Formula & Case & Functional & Remark & Result \\
\hline
Ru_Pt point defect in suspended monolayer 1T-PtS$_{2}$ & - & HSE06 hybrid DFT & a hybrid suits the metal reservoir poorly; not checked against measurements & formation energy when neutral (from hcp Ru and fcc Pt) 0.94 eV \\
bare Cu(111) & reaction HfCp(NMe2)3 → Hf(C5H5)(NMe2)2* + NMe2* (HfCp(NMe2)3 = (cyclopentadienyl)tris(dimethylamido)hafnium) at a full inhibitor layer of 1-octanethiol (bound by OctSH → C8H17S* + ½ H2; 6.1 per nm²), 1.48 nm² cell & rev-vdW-DF2//r²SCAN+rVV10 & not checked against measurements; a surface atom is drawn up, over an unknown barrier; from a constrained structure, not a true saddle; its electronic state is in doubt & transition-state energy referenced to the reactants at infinite separation 3.91 eV; ΔE‡ (from the adsorbed state) 4.37 eV; ΔE$_{TS}$, inhibited minus uninhibited surface, each at its best site 4.10 eV \\